compound & symmetry & theory & result \\
\hline
BaNiUSe3 & Cmcm & r²SCAN+rVV10 & nearest neighbours (Ni–Se) 2.41 Å; nearest neighbours (U–Se) 2.79 Å; nearest neighbours (Ba–Se) 3.21 Å \\
Rh4AsP & R-3m & r²SCAN & formation energy -0.68 eV/atom \\
tetragonal LiNi4Al3 & P4/mmm, No. 123 & r²SCAN & volume 11.5 Å³/atom \\
monoclinic C10H8Cl2Cu2N2 & P2_1/c, No. 14 & r²SCAN+rVV10 & electron mass (at 23° from [10−1]) 4.6 m_e; electron mass (along b) 5.4 m_e; electron mass (at 31° from [101]) 7.0 m_e \\
La2CrC2 & P42/mnm & r²SCAN & states at the Fermi level 0.26 per eV per atom \\
monoclinic K2ThMo3O12 & C2/c, No. 15 & r²SCAN & calculated least direct gap with spin-orbit coupling 4.01 eV \\
tetragonal CaMnNiP2 & I-4m2, No. 119 & r²SCAN & nearest neighbours (Mn–P) 2.33 Å; nearest neighbours (Ni–P) 2.33 Å; nearest neighbours (Ca–P) 3.03 Å \\
Ba3MgNb2O9 & P-3m1 & r²SCAN with spin–orbit coupling & valence spin splitting 0.00 meV; valence spin splitting coefficient α 0.00 eV Å; conduction spin splitting 0.00 meV; conduction spin splitting coefficient α 0.00 eV Å \\